DFT results

reaction CH3COOH + Ti(OH)3(OTi(OH)3) → Ti(OH)3(OC(O)(CH3)) + Ti(OH)4 in aqueous solution, pure water as a continuum only, non-dissociated solutes at 1 mol/L / ωB97M-V/SMD//B3LYP-D4 (remark: checked against only a few measurements) / Gibbs energy of reaction at 25 °C 20.6 kJ/mol / electronic energy of reaction 34.8 kJ/mol
reaction of HF with GeF(OH)2(GeH3) in water to give GeH4 and GeF2(OH)2, pure water as a continuum only, non-dissociated solutes at 1 mol/L / ωB97M-V/SMD//B3LYP-D4 (remark: checked against only a few measurements; the continuum hydrates HF too weakly) / Gibbs energy of reaction at 25 °C -14.1 kJ/mol / electronic energy of reaction -3.9 kJ/mol